First-principles data

With DFT (r2SCAN), we obtain for TiNiCu in I4mm a mean atomic volume of 13 Å^3/atom.